First-principles data

r²SCAN ΔSCF on r²SCAN+rVV10 geometries run on bare RuAl(110), surface Ru atom (bonded to 6 Al and 4 Ru, and to N of the adsorbate; 0.1 Å above the adsorbate-free surface's top heavy atom) beside intact adsorbed NH3, coverage 1.00 per nm² (remark: its lab check passed, but had no case like this; its calibration, in a metal, may not carry over) finished: Ru 3d5/2 binding energy (referenced to the Fermi level, calibrated to one measured line) = 278.89 eV
r²SCAN+rVV10 run on α-cristobalite SiO2(101) surface with a single-silanol density of 4.9 nm⁻², reaction O-Sn(NMe2)3* + NH3 → O-Sn(NH2)(NMe2)2* + HNMe2 (co-reactant's ligand exchange; following O-H* + Sn(NMe2)4 → O-Sn(NMe2)3* + HNMe2; the grafted Sn is bonded to one O of the surface), in-plane supercell area 1.63 nm² finished: zero-point correction to E_a from the adsorbed state = -0.05 eV, ΔZPE of the transition state relative to the separated reactants = 0.05 eV, change in zero-point energy on adsorption, before reaction = 0.10 eV, change in zero-point energy from the separated reactants to the separated products = 0.05 eV
DD-PBE0 on r²SCAN geometries run on one La atom dissolved in the fluorosilicate dielectric (SiOF) with 7% F, charge +2, Fermi level at the gap centre, ⟨lowest-energy site⟩ averaged over the simulation cells (remark: not checked against measurements; the glass is a bond-switching model) finished: solution energy with a gas-phase La atom as reference = -5.38 eV
transition-state theory on HSE06-D3(BJ)//r²SCAN+rVV10 run on β-Si3N4(0001) substrate with reactive-site densities of 6.0 NH2/nm² and 6.0 NH/nm², reaction N-H* + AlMe3 → N-AlMe2* + CH4 (first ligand exchange), in-plane supercell area 1.50 nm² (remark: r2SCAN+rVV10 missed its lab check on barriers) finished: log10 of the rate in s⁻¹ per unoccupied site for gas-phase reactant at 1 Torr crossing the barrier at 300 °C = 2.2, log10 of the rate in s⁻¹ per unoccupied site for gas-phase reactant at 1 Torr crossing the barrier at 400 °C = 1.7, log10(k/s⁻¹) from the adsorbed state at 100 °C = -2.6, log10(k/s⁻¹) from the adsorbed state at 200 °C = 0.6, log10(k/s⁻¹) from the adsorbed state at 300 °C = 2.7, log10(k/s⁻¹) from the adsorbed state at 400 °C = 4.2
r²SCAN-D4//ωB97X-D3(BJ) run on gas-phase dissociative electron attachment e⁻ + GeCl4(PMe3) → GeCl3(PMe3) + Cl⁻ (remark: not checked against measurements) finished: thermochemical onset at 0 K = -0.45 eV
r²SCAN+rVV10 run on (110)-cut slab of B1-GaN (Fm-3m) with 16 cationic layers and vacuum on both sides, bare surfaces (remark: not checked against measurements) finished: bond length averaged over cation layer 7 as counted from each of the two surfaces = 2.105 Å, bond length averaged over cation layer 8 as counted from each of the two surfaces = 2.108 Å
r²SCAN+rVV10//rev-vdW-DF2 run on reaction RhO(MeCp)* → RhO* + (MeCp)* on Rh(111) (remark: this method puts whole depositions too far uphill; the slab's lower magnetic state isn't used) finished: surface reaction energy ΔE, each adsorbate in its own cell = 0.12 eV
r²SCAN+rVV10 run on clean W(110) surface, tetrakis(ethylmethylamido)hafnium adsorbed on a full inhibitor layer of bis(dimethylamino)dimethylsilane (bound by SiMe2(NMe2)2 → SiC4H12N* + C2H6N*; 1.3 per nm²), less one molecule per cell,, in-plane cell area 1.48 nm² (remark: not checked against measurements) finished: non-dissociative adsorption energy (negative if bound) = -2.28 eV
HSE06 run on an O vacancy near the interface of amorphous HfO2 on amorphous InGaZn4O7, 4.0 Å into the amorphous InGaZn4O7 from interface 2, at a site bonded to 1 Ga + 2 Zn (remark: one site in one model; a metastable level; the glass itself may hold the carrier; this method missed its lab check) finished: thermodynamic charge-state transition energy (+1/0) measured from the valence band top of amorphous InGaZn4O7 = 2.20 eV, separation between the amorphous InGaZn4O7 conduction-band edge and the +1/0 trap level, E_C − E_t = 0.27 eV, thermodynamic charge-state transition energy (+1/0) measured from the valence band top of amorphous HfO2 = 2.23 eV, separation between the amorphous HfO2 conduction-band edge and the +1/0 trap level, E_C − E_t = 3.32 eV
r2SCAN run on rock salt Al0.75Sc0.25N with Hf on 18.8% of the cation sites and compensating vacancies on 6.25% of the cation sites, stress-free, one quasi-random Al24Sc12Hf9N48 cell (remark: the same calculation in r2SCAN+rVV10 missed its lab check) finished: energy relative to the wurtzite-type (B4) structure = 32.4 meV per formula unit
HSE06 run on diamond cubic Si (Fd-3m), Ru on Si's site, with the pure elements as reservoirs (remark: a hybrid suits this metal reservoir poorly; not checked against measurements) finished: defect formation energy at mid-gap = 0.91 eV, stable charge state q at midgap E_F = 0.00 e, defect formation energy at the valence band maximum (q = 0) = 0.91 eV
r2SCAN run on indium gallium oxide (amorphous, 1 In per 1 Ga), O atom (bonded to 3 Ga at 1.83 to 1.88 Å), pristine, quenched model 2 (remark: such values missed their lab check; a learned potential made the glass) finished: ¹⁷O quadrupolar coupling constant C_Q = 5.98 MHz, quadrupolar asymmetry parameter η_Q = 0.31